HgMnSSe (R3m) by DFT (PBEsol) → D(E) averaged from about 0.4 eV below to about 0.4 eV above EF 0.434 states/eV per atom, maximum spin magnetic moment on a single atom 2.467 μB
LiBeAs (P4/nmm), +0.75% biaxial strain parallel to (110) by DFT (PBE) → lowest zone-centre optic mode frequency (negative when imaginary) 108.8 cm^-1, direction-averaged optical dielectric constant 9.272, isotropically averaged refractive index n(λ → ∞) 3.045
Mg2SnGeO6 (R3), pressurized to 4 GPa by rigid-ion Morse (force field) → lowest zone-centre optic mode frequency (negative when imaginary) 185.6 cm^-1
V3Co3SnGeSi2 (Pm) by DFT (PBEsol) (remark: doubtful: the gap is so narrow that the bands may be crossed or inverted) → theoretical Eg^dir 0.205 eV
Al3P2As (C222) by DFT (PBEsol) → unit cell dimension a 5.540 angstrom, b-axis lattice constant 16.61 angstrom, cell parameter along the c axis 5.540 angstrom, crystal density 2.837 g/cc, mean nearest-neighbor separation 2.387 angstrom, shortest center-to-vertex distance in the Al coordination polyhedron 2.374 angstrom
Sn4Ge3Si3 (R3m), shear strain of +1.8% between the [11-20] and [0001] directions by DFT (PBEsol) → mean nearest-neighbor separation 2.524 angstrom, shortest center-to-vertex distance in the Si coordination polyhedron 2.350 angstrom, distance from silicon to the furthest atom in its first coordination sphere 2.584 angstrom
BaSrHf2O6 (Fm-3m) by TPSS (remark: doubtful: it includes the strain energy of another functional's geometry) → formation enthalpy -3.41 eV/atom
Ac2ZnHg (Fm-3m) by DFT (r2SCAN) → formation enthalpy -0.40 eV/atom